Calculated properties

| Crystal | Space group | Functional | ΔEf [eV atom⁻¹] | lab value |
|---|---|---|---|---|
| barium arsenide Ba2As | Cmc21, No. 36 | r2SCAN+rVV10 | -1.09 | - |
| La2Co | C2/m | r²SCAN | 0.00 | - |
| actinium bismuth oxide Ac6BiO12 | R-3, No. 148 | r²SCAN | -3.07 | - |
| protactinium zinc silicide Pa2ZnSi3 | P-6m2, No. 187 | r²SCAN | -0.47 | - |
| RbV2AsO8 | P-3, No. 147 | r²SCAN | -2.15 | - |
| potassium sodium iron oxide K3NaFe2O8 | P-3m1, No. 164 | r2SCAN+U | -1.39 | - |
| La-Au-Sn compound La3Au9Sn2 | Immm, No. 71 | r²SCAN | -0.65 | - |
| Zr4AuIn3 | P4/mmm | r²SCAN | -0.47 | - |
| rubidium lead bromide | Cmcm, No. 63 | r2SCAN+rVV10 | -1.45 | - |
| Y-Rh-In-Al compound Y2Rh5InAl2 | P4/mbm, No. 127 | r²SCAN | -0.89 | - |
| Na2FeSn(PO4)3 | C2, No. 5 | r2SCAN+U | -2.36 | - |
| NiSbO4 | I41md, No. 109 | r2SCAN+U | -1.35 | - |
| rubidium indium bromide Rb5InBr6 | C2/m, No. 12 | r2SCAN+rVV10 | -1.76 | - |
| NaGdGeO4 | Pnma, No. 62 | r²SCAN | -2.63 | - |
| yttrium nickel gallium boride YNi2Ga2B | P4/mmm, No. 123 | r²SCAN | -0.52 | - |
| yttrium indium germanide Y5In2Ge | I4/mcm, No. 140 | r²SCAN | -0.57 | - |
| C12H8CuIN4 | P-1, No. 2 | r2SCAN+rVV10 | 0.08 | - |
| cadmium titanium oxide Cd2Ti3O8 | C2/m, No. 12 | r²SCAN | -2.71 | - |
| strontium plutonium oxide Sr2PuO5 | C2/c, No. 15 | r2SCAN+U | -3.07 | - |
| cesium strontium uranium oxide CsSr2UO5 | Immm, No. 71 | r2SCAN+U | -3.12 | - |
| La2S3 | R-3c | r2SCAN+rVV10 | -2.44 | La2S3 (Ce2S3 type, I-43d): formation enthalpy -292 kcal/mol (298 K) |
| lithium indium bromide Li4InBr5 | P3m1, No. 156 | r2SCAN+rVV10 | -1.48 | - |
| potassium silver oxide K3AgO2 | Ibam, No. 72 | r²SCAN | -1.05 | - |
| Na3BiSc2Se6 | C2/m | r²SCAN | -1.50 | - |
| cesium lithium thallium bromide CsLiTl2Br8 | R32, No. 155 | r2SCAN+rVV10 | -1.00 | - |
| Sc-Co-Ni-Zn compound ScCoNiZn | F-43m, No. 216 | r²SCAN | -0.28 | - |
| strontium bismuth indium oxide SrBi2InO6 | R3, No. 146 | r²SCAN | -1.68 | - |
| potassium gadolinium copper fluoride KGdCu2F8 | I422, No. 97 | r²SCAN | -2.90 | - |
| PaON | F-43m, No. 216 | r²SCAN | -3.01 | - |
| copper uranium bromide CuUBr6 | C2, No. 5 | r2SCAN+rVV10 | -1.18 | - |
| lead titanium vanadium oxide Pb2TiVO6 | I4mm, No. 107 | r2SCAN+U | -2.31 | - |
| Mg-Hf-Zr compound MgHfZr2 | R3m, No. 160 | r²SCAN | 0.07 | - |